With PBEsol, we obtain for ordered Sn₀.₅Si₀.₅O₂ in Cmmm, no. 65 (+0.5% isotropic strain within the (010) plane) an energy relative to the unstrained cell of 1.018 meV/atom and a mean in-plane stress, positive in tension of 3.548 GPa. Calculations on layered hexagonal AlN in P63/mmc (+2.4% uniaxial strain along [0001]) with PBE yield an energy relative to the unstrained cell of 3.239 meV/atom and a uniaxial stress, positive in tension of 4.276 GPa. With PET-OMat-S (machine-learned potential), we obtain for CuPt-ordered InSb₀.₅As₀.₅ in R3m, no. 160 (+2.4% equibiaxial strain in (0001), other strain components zero) an energy relative to the unstrained cell of 11.75 meV/atom and a mean in-plane stress, positive in tension of 2.190 GPa. Calculations on ordered MoS₀.₅Se₁.₅ in P2/m, no. 10 (sheared by +3% between the [010] and [001] axes) with r2SCAN+D3(BJ) yield an energy relative to the unstrained cell of 0.946 meV/atom and a shear stress of 0.489 GPa. Calculations on ordered HgS₀.₅Se₀.₅ in P3m1, no. 156 (-1.2% isotropic strain within the (0001) plane) with PET-MAD-S 1.6 (machine-learned potential) yield an energy relative to the unstrained cell of 1.965 meV/atom and a mean in-plane stress, positive in tension of -0.944 GPa. With Stillinger-Weber (force field), we obtain for ordered Cd₀.₅Hg₀.₅Te in P3m1, no. 156 (sheared by +3.6% between the [112̄0] and [11̄00] axes) an energy relative to the unstrained cell of 2.369 meV/atom and a shear stress of 0.625 GPa. With LDA, we obtain for Si2N2O in Cmc21 (-3% biaxial strain in the (001) plane, other dimensions held) an energy relative to the unstrained cell of 19.67 meV/atom and a mean in-plane stress, positive in tension of -8.511 GPa. With PBEsol+D3, we obtain for a sheet of CdI2 (+3% biaxial strain in its plane) an energy relative to the unstrained cell of 11.91 meV/atom and a mean in-plane stress, positive in tension of 1.171 N/m. Calculations on ordered CdS₀.₈₇₅Se₀.₁₂₅ in P3m1, no. 156 (ε = +4.5% along [11̄00], all other strain components zero) with LDA (remark: doubtful) yield an energy relative to the unstrained cell of 13.58 meV/atom. Calculations on LiGaMo₂O₈ in P1̄, no. 2 (-1.2% isotropic strain within the (010) plane) with r2SCAN yield an energy relative to the unstrained cell of 1.360 meV/atom and a mean in-plane stress, positive in tension of -1.264 GPa. Calculations on InAlCO in P3m1, no. 156 (+1.2% isotropic strain within the (0001) plane) with PBEsol yield an energy relative to the unstrained cell of 2.657 meV/atom and a mean in-plane stress, positive in tension of 2.686 GPa. Calculations on ordered Ga₀.₅In₀.₅As₀.₅Sb₀.₅ in P3m1, no. 156 (+1.5% isotropic strain within the (0001) plane) with r2SCAN yield an energy relative to the unstrained cell of 4.593 meV/atom and a mean in-plane stress, positive in tension of 1.669 GPa. With PET-OMat-S (machine-learned potential), we obtain for ordered CuIn₀.₅Al₀.₅O₂ in P6̄m2, no. 187 (ε = +2% along [0001], all other strain components zero) an energy relative to the unstrained cell of 6.093 meV/atom and a uniaxial stress, positive in tension of 7.788 GPa. Calculations on YSc₂AlN₄ in I4/mmm, no. 139 ([001] axis strained uniaxially by -1.2%) with PBE yield an energy relative to the unstrained cell of 1.893 meV/atom and a uniaxial stress, positive in tension of -4.352 GPa. With SevenNet-l3i5 (machine-learned potential), we obtain for Ge₇C in P4̄3m, no. 215 (-1.5% isotropic strain within the (001) plane) an energy relative to the unstrained cell of 2.023 meV/atom and a mean in-plane stress, positive in tension of -1.023 GPa. Calculations on a 2D form of MoTe₂ (isotropic in-plane strain of +1.5%) with r2SCAN yield an energy relative to the unstrained cell of 6.120 meV/atom and a mean in-plane stress, positive in tension of 1.714 N/m. With LDA, we obtain for W4SSe7 in Cm (+1.5% uniaxial strain along [100]) an energy relative to the unstrained cell of 0.874 meV/atom and a uniaxial stress, positive in tension of 0.884 GPa. Calculations on In₃Ga₂AlP₆ in P3m1, no. 156 (+2.4% isotropic strain within the (0001) plane) with PET-MAD-S 1.6+D3(BJ) (machine-learned potential) yield an energy relative to the unstrained cell of 12.19 meV/atom and a mean in-plane stress, positive in tension of 3.500 GPa. With MACE-MPA-0 (machine-learned potential), we obtain for ordered Hf₀.₅Ti₀.₅VN₂ in P2/m, no. 10 (+3% equibiaxial strain in (001), other strain components zero) an energy relative to the unstrained cell of 26.60 meV/atom and a mean in-plane stress, positive in tension of 13.62 GPa. Calculations on Sn in Ia-3 (+2% uniaxial strain along [001]) with GFN1-xTB (tight binding) yield an energy relative to the unstrained cell of 1.181 meV/atom and a uniaxial stress, positive in tension of 0.625 GPa. Calculations on Ba₂TiSnO₆ in Pmm2, no. 25 (ε = +1.6% along [001], all other strain components zero) with rigid-ion Morse (force field) (remark: doubtful) yield an energy relative to the unstrained cell of 2.513 meV/atom and a uniaxial stress, positive in tension of 3.639 GPa. With PBEsol, we obtain for In₄Ga₂P₃As₃ in Cm, no. 8 (ε = -2.25% along [001], all other strain components zero) an energy relative to the unstrained cell of 4.920 meV/atom and a uniaxial stress, positive in tension of -2.792 GPa. Calculations on PbSnSeTe in P4/mmm, no. 123 (+3.6% isotropic strain within the (001) plane) with WC yield an energy relative to the unstrained cell of 31.58 meV/atom and a mean in-plane stress, positive in tension of 4.159 GPa. With rigid-ion Morse (force field), we obtain for ordered SrZr₀.₅Ti₀.₅O₃ in I4/m, no. 87 (+3% isotropic strain within the (110) plane) an energy relative to the unstrained cell of 20.70 meV/atom and a mean in-plane stress, positive in tension of 7.926 GPa.